When the reaction SiClCH3* → SiCH3* + Cl* on Ir(111) is calculated with rev-vdW-DF2 (remark: this method missed its lab check), the forward barrier Ea,fwd, referenced to the adsorbed reactant is 0.14 eV.
When the loss of one H atom from adsorbed AlHF2 to the Al/Ni-terminated NiAl(110) surface, leaving AlF2* and H* is calculated with r²SCAN+rVV10//rev-vdW-DF2 (remark: the same calculation in rev-vdW-DF2 missed its lab check), the forward barrier Ea,fwd, referenced to the adsorbed reactant is 0.05 eV and the saddle-point energy with respect to the gaseous reactant is -2.28 eV.
We ran r²SCAN+rVV10//rev-vdW-DF2 on the reaction BCl2* → BCl* + Cl* on Rh(211) (remark: the same calculation in rev-vdW-DF2 missed its lab check; the slab's lower magnetic state isn't used) and found that its forward barrier Ea,fwd, referenced to the adsorbed reactant is 0.00 eV.
We ran r²SCAN+rVV10//rev-vdW-DF2 on O atom transfer from adsorbed MoOI2 to the Si-terminated (112) surface of tetragonal MoSi2, leaving MoI2* (remark: the same calculation in rev-vdW-DF2 missed its lab check) and found that its forward barrier Ea,fwd, referenced to the adsorbed reactant is 0.42 eV.
When the reaction CH3CHCHC* → CH2CHCHC* + H* on Si-terminated ZrSi2(021) (axes c < a < b) is calculated with rev-vdW-DF2 (remark: this method missed its lab check), the forward barrier Ea,fwd, referenced to the adsorbed reactant is 1.41 eV.
We ran r²SCAN+rVV10//rev-vdW-DF2 on the elementary step CH3CH(CH3)CHC(CH3)CH3* + * → CH3C(CH3)CHC(CH3)CH3* + H* on Ru(10-11) (remark: the same calculation in rev-vdW-DF2 missed its lab check) and found that its forward barrier Ea,fwd, referenced to the adsorbed reactant is 0.16 eV and its saddle-point energy with respect to the gaseous reactant is -1.71 eV.
When the reaction Ti(N(CH3)2)2(NH3)Cl* → Ti(N(CH3)2)2(NH3)* + Cl* on N/Ti-terminated TiN(100) is calculated with RPBE//rev-vdW-DF2, the forward barrier Ea,fwd, referenced to the adsorbed reactant is 0.62 eV.
We ran r²SCAN+rVV10//rev-vdW-DF2 on bond scission in adsorbed NHNH to give 2 NH* on Mo(111) (remark: the same calculation in rev-vdW-DF2 missed its lab check) and found that its forward barrier Ea,fwd, referenced to the adsorbed reactant is 0.31 eV and its saddle-point energy with respect to the gaseous reactant is -2.98 eV.
When the elementary step SiCl2I* → SiClI* + Cl* over the silicon-terminated (021) facet of C49-phase TiSi2 (axis convention a < c < b) is calculated with RPBE//rev-vdW-DF2 (remark: the surface itself rearranges; a bond is so stretched that an adsorbate may be little more than its pieces; the barrier may be far too high, as the path may not begin at the reactant's lowest pose), the forward barrier Ea,fwd, referenced to the adsorbed reactant is 0.36 eV.
We ran RPBE//rev-vdW-DF2 on the reaction Sc(CH3C(CH2)CH3)I2* → ScI2* + CH3C(CH2)CH3* on Al/Sc-terminated Al3Sc(111) and found that its forward barrier Ea,fwd, referenced to the adsorbed reactant is 1.03 eV.
When splitting of CHC(C)NCHC* into co-products CCHNCC* and CH* on the (111) face of nickel is calculated with RPBE//rev-vdW-DF2, the forward barrier Ea,fwd, referenced to the adsorbed reactant is 0.69 eV.
We ran rev-vdW-DF2 on splitting of BHN(CH3)2* into co-products N(CH3)2* and BH* on the (110) face of tungsten (remark: this method missed its lab check) and found that its forward barrier Ea,fwd, referenced to the adsorbed reactant is 1.25 eV.
We ran rev-vdW-DF2 on CH3CH2CH_ad → CH3CH2C_ad + H_ad on IrSi (011) (Si-terminated, axes b < a < c) (remark: this method missed its lab check) and found that its forward barrier Ea,fwd, referenced to the adsorbed reactant is 1.12 eV.
When the surface reaction cyclo[CH2CH2CHCHCH2CHCHCH]* → cyclo[CH2CHCHCHCH2CHCHCH]* + H* on a θ-CuAl2(001) surface terminated by Al is calculated with rev-vdW-DF2 (remark: this method missed its lab check), the forward barrier Ea,fwd, referenced to the adsorbed reactant is 1.21 eV.
We ran RPBE//rev-vdW-DF2 on the reaction SiF2N(CH3)2* → SiFN(CH3)2* + F* on Si-terminated PtSi(011) (axes b < a < c) and found that its forward barrier Ea,fwd, referenced to the adsorbed reactant is 0.97 eV.